Computed values

Q: What does HSE06 ΔSCF on r²SCAN+rVV10 geometries give for a Cl atom (in Cl2H2NV; bonded to V; one of 2 alike) of the adsorbed product of the step O-VCl3* + NH3 → O-VCl2(NH2)* + HCl (earlier: VCl4 binds at O-H and loses Cl as HCl) on α-cristobalite SiO2(101) with 4.9 single silanols per nm² (coverage 0.61 per nm²) (remark: not checked against measurements; the product may have lower forms)?
A: The chemical shift ΔE_b of the chlorine 2p3/2 binding energy relative to chlorine bonded to hydrogen in HCl vapour is -2.44 eV.

Q: What does PBEsol on HSE06 geometries give for W_Hf-V_O in monoclinic hafnium(IV) oxide (charge -2, spin 1, on the O site with 3 Hf at a mean 2.08 Å, about C1 symmetry, nucleus: Hf with 6 O at 2.06 to 2.38 Å and 1 W at 2.75 Å, 2.75 Å from the atom with the most spin) (remark: hardly checked against measurements for such a metal; the ground state is unsure; the isotropic part lacks core polarization)?
A: The isotropic component of the ¹⁷⁷Hf hyperfine tensor is -16.6 MHz and the ¹⁷⁷Hf anisotropic hyperfine parameter b (A∥ = a + 2b) is -1.02 MHz.

Q: What does r²SCAN on HSE06 geometries give for the point defect La_Hf in hafnium(IV) silicate (I41/amd, #141) (charge 0, spin 1/2, about C1 symmetry, nucleus: O with 1 Si at 1.66 Å and 2 Hf at 2.18 to 2.29 Å, 2.25 Å from the atom with the most spin) (remark: the defect's images may have set the spin's place; in a test radical the isotropic part was over 25% off the all-electron value)?
A: The isotropic hyperfine interaction with the oxygen-17 nucleus is -63.3 MHz and the ¹⁷O dipolar hyperfine coupling T (A∥ = a_iso + 2T) is -53.3 MHz.

Task: estimate the ωB97M-V//ωB97X-D3(BJ) result for the prereaction complex for the ligand exchange TiH3Cl(g) + BH3(g) → TiH4(g) + BH2Cl(g) (spin singlet) (remark: not checked against measurements).
Answer: relative enthalpy at 298 K (vs. separated reactants) -231.8 kJ mol⁻¹

Q: What does r²SCAN+rVV10 give for Sc,H-codoped t-ZrO2 (P42/nmc) with 6.25% Sc on the cation sublattice and 3.12% H on the anion sublattice (zero stress, one Zr30Sc2O62H2 special quasirandom structure (SQS)) (remark: not checked against measurements)?
A: The shortest pseudocubic lattice parameter is 5.076 Å, the intermediate pseudocubic lattice parameter is 5.076 Å and the maximum pseudocubic lattice parameter is 5.187 Å.

Q: What does rev-vdW-DF2 give for an ordered monolayer of the alcohol C18H38O (R-OH → RO* + ½ H2, R = octadecyl) on bare Rh(111) surface (surface density 5.36 molecules per nm², 1 in each cell)?
A: The number of gauche torsions along the tails, N_g is 0 per cell, the average number of molecule–surface bonds is 2 per molecule and the bond length ⟨r(O_mol–Rh_surf)⟩ is 2.12 Å.

Q: What does r²SCAN+rVV10 give for Ca-doped tetragonal (P42/nmc) Hf0.75Zr0.25O2 with Ca on 3.12% of cation sites and compensating vacancies on 1.56% of O sites (zero stress, one Hf23Zr8CaO63 special quasirandom structure (SQS))?
A: The average effective coordination number of Ca is 6.6, the average bond length l_av of Ca is 2.319 Å, the average effective coordination number of Hf is 6.6, the average bond length l_av of Hf is 2.136 Å, the average effective coordination number of Zr is 6.6 and the average bond length l_av of Zr is 2.151 Å.

Task: estimate the HSE06 hybrid DFT result for Al_Zn-H_i in cubic zinc telluride (lowest-energy configuration for each charge state) (remark: not checked against measurements).
Answer: relaxation volume ΔV_rel of the 0 charge state 3.7 Å3, strain derivative of the formation energy in charge state 0 under tensile biaxial strain in the (001) plane -10 meV/%, strain derivative of the defect formation energy for uniaxial stress along [110] (tensile strain positive), charge state 0, minimum over defect orientations -10 meV/% and strain derivative of the defect formation energy for uniaxial stress along [110] (tensile strain positive), charge state 0, maximum over defect orientations -1 meV/%

Task: estimate the r2SCAN meta-GGA result for a Zn atom (bonded to 4 O at 1.93 to 2.00 Å) in amorphous In-Zn-O with In:Zn = 1:2 (no defects, quench #4) (remark: such values missed their lab check; a learned potential made the glass).
Answer: C_Q(⁶⁷Zn) -14.1 MHz and η_Q 0.64

Task: estimate the ωB97M-V/C-PCM//B3LYP-D4 result for the aqueous oxidation of the Si-Si bond of Si(OSiH3)(SiH3)2-SiH3 (a cluster model of silicon under its native oxide) by HO2⁻ (microsolvated by 3 additional H2O, etchant at 1 M, multistep oxidative route, not the lowest identified) (remark: this method missed its lab check).
Answer: ΔG‡(25 °C, largest rise from reactants or any earlier minimum) 25.1 kJ mol⁻¹

Task: estimate the RPBE on r²SCAN geometries result for Zr migration by the vacancy mechanism in Ni2Al3 (P-3m1) (on Ni's site, paired with a vacancy of Ni, rich limits set by the pure elements or spontaneous vacancies, ignoring other compounds) (remark: the same calculation in r2SCAN missed its lab check; an upper bound; diffusion in real samples may be far faster).
Answer: activation energy for diffusion including vacancy formation in the nickel-rich limit 3.66 eV and activation energy for diffusion including vacancy formation in the aluminum-rich limit 2.17 eV

Q: What does LAK on r²SCAN geometries give for an H atom (neighbours Ga at 1.62 Å (which has 4 O), In at 2.40 Å (5 O); nearest O at 2.51 and 2.51 Å) at an O vacancy holding one H (charge +1; as H on metal; the missing O was bonded to 2 In, 1 Ga and 1 Zn; nearest metals Ga at 1.8 Å, Zn at 2.1 Å, In at 2.2 Å, In at 2.5 Å and In at 3.4 Å) in amorphous In-Ga-Zn-O (In:Ga:Zn = 3:2:1) (remark: such values missed their lab check, which had only other elements; a learned potential made the glass)?
A: The ²H quadrupolar coupling constant (C_Q) is 0.068 MHz and the η_Q is 0.10.

Task: estimate the HSE06 hybrid DFT result for the point defect Co_Ga in zinc-blende gallium monoarsenide (F-43m, #216) (charge -1, spin 3/2, about Td symmetry, nucleus: As with 1 Co at 2.42 Å and 3 Ga at 2.43 Å, 2.42 Å from the atom with the most spin, mean of 4 alike) (remark: the isotropic part lacks core polarization; in a test radical the isotropic part was over 25% off the all-electron value).
Answer: isotropic part of the ⁷⁵As hyperfine interaction 42.2 MHz and axial hyperfine interaction parameter b for ⁷⁵As (where A∥ = a + 2b) 1.79 MHz

Task: estimate the r2SCAN meta-GGA result for polar orthorhombic (Pca21) Hf0.5Zr0.5O2 with Sc on 12.5% of the cation sites and compensating vacancies on 3.12% of the O sites ((001) film at 0% biaxial strain, one quasi-random Hf14Zr14Sc4O62 cell, uniform polarization reversal with the polar and spacer layers swapping roles) (remark: not checked against measurements).
Answer: energy barrier for polarization reversal 38.1 meV per formula unit, reaction energy of polarization switching, E_final − E_initial, without dopant rearrangement 26.6 meV per formula unit and half the switched polarization along c 39.5 μC cm⁻²

Task: estimate the GGA-PBEsol result for centrosymmetric orthorhombic (Pbcn) HfO2 with Sr dopants on 6.25% and Ta dopants on 12.5% of the metal sites (zero stress, one Hf26Ta4Sr2O64 special quasirandom structure (SQS)) (remark: not checked against measurements).
Answer: total energy difference with respect to the polar Pca2_1 polymorph 24.0 meV per formula unit

Task: estimate the r²SCAN on HSE06 geometries result for the point defect Tc_Ti in antiferrodistortive strontium titanium trioxide (charge 0, spin 3/2, about C1 symmetry, nucleus: O with 1 Ti at 1.92 Å, 1 Tc at 1.99 Å and 3 Sr at 2.71 to 2.78 Å, 1.99 Å from the atom with the most spin, mean of 2 alike) (remark: some of the distortion may be the host's own).
Answer: ¹⁷O quadrupole coupling constant -2.46 MHz and N↑ − N↓ in the atom's Voronoi cell 0.087 electrons

Q: What does HSE06 on r²SCAN+rVV10 geometries give for a parallel bilayer of GaSe-type AlS in AbbA BccB stacking (sites lettered from the bottom, anions in capitals) (remark: not checked against measurements)?
A: The E_VBM relative to the top-surface vacuum level, at k = Γ + 0.27(K − Γ) is -6.558 eV, the layer-resolved VBM weight (layer 1, numbered bottom to top) is 51 %, the layer-resolved VBM weight (layer 2, numbered bottom to top) is 49 %, the conduction band edge at M with respect to the vacuum level above the slab is -3.993 eV, the projected weight of the lowest-energy conduction band state on layer 1 from the bottom is 40 % and the projected weight of the lowest-energy conduction band state on layer 2 from the bottom is 60 %.

Task: estimate the ωB97X-D3(BJ) result for the transition state of the gas-phase abstraction Ru(CH2CHCHCH2)(PhEt) + Br → Ru(cyclo[C(CHCH3)CHCHCHCHCH])(CH2CHCHCH2) + HBr (doublet path; PhEt: ethylbenzene).
Answer: bond-breaking C···H distance 1.56 Å, order of the breaking carbon-hydrogen bond from Mayer analysis 0.30, forming Br–H bond length 1.58 Å and Mayer bond order of the forming Br-H bond 0.67

Task: estimate the optB88-vdW on rev-vdW-DF2 geometries result for an ordered monolayer of the amine C18H39N (R-NH2 → RNH2*, R = octadecyl) on bare Ni(111) (3.85 molecules per nm², 1 per cell) (remark: not checked against measurements; uncertain by about 0.2 μB).
Answer: change in slab spin moment due to the molecular overlayer (ferromagnetic state) -0.2 μB per molecule

Task: estimate the r2SCAN meta-GGA result for F on C's site at the threading edge (a-type) dislocation in SiC (P63mc) (4H polytype, Burgers vector 1/3⟨11-20⟩, line along [0001], glide plane (1-100), lowest core structure found, one defect per 10.1 Å of line) (remark: not checked against measurements).
Answer: ε(+1/0) − E_VBM,bulk at the core 0.88 eV, charge transition level ε(+3/+1) in the bulk, relative to the VBM 0.73 eV, charge transition level ε(+1/0) in the bulk, relative to the VBM 2.44 eV and charge transition level ε(0/-1) in the bulk, relative to the VBM 2.54 eV

Q: What does HSE06 on r²SCAN geometries give for a Zn atom (bonded to 4 O at 1.93 to 2.08 Å) in amorphous In-Zn-O with In:Zn = 1:5 (no defects, quench #6) (remark: such values missed their lab check; a learned potential made the glass)?
A: The C_Q(⁶⁷Zn) is 31.3 MHz.

Q: What does r2SCAN meta-GGA give for the point defect Ni_i in alpha-aluminum(III) oxide (R-3c, #167) (total magnetic moment 2 μB for q = +2 and 1 μB for q = +1)?
A: The configuration-coordinate difference ΔQ between the q = +2 and q = +1 equilibrium geometries is 1.48 amu^½ Å and the maximum ionic displacement between the +2 and +1 charge states is 0.17 Å.

Task: estimate the r²SCAN+rVV10 result for the reaction Si-Si + CH3OH → Si-OCH3 + H-Si of one molecule with one Si-Si bond in amorphous hydrogenated silicon carbide (a-SiC:H) containing 42 at.% hydrogen (Si40C44H60 model) (scissile homonuclear Si–Si bond of 2.39 Å, picked for low TS energy, attacked Si bound to 2 C and 2 Si, leaving Si bound to 1 H, 2 C and 1 Si at angles of 98°, 116° and 116° to the bond) (remark: barely checked against measurements; the glass is a bond-switching model; probably about 0.2 eV too low, to judge by coupled cluster on molecules).
Answer: ΔE‡ (relative to the separated gas molecule and glass) 1.69 eV and barrier to reaction from the molecule's energetically most favourable state beside the bond 1.53 eV

Task: estimate the r2SCAN meta-GGA result for H_i-O_i in β-gallium sesquioxide (total magnetic moment 1 μB for q = +2 and 0 μB for q = +1) (remark: the pair isn't bound at some charges; this method missed its lab check).
Answer: E(+2/+1) - E_VBM 0.06 eV and E_CBM - E(+2/+1) 2.96 eV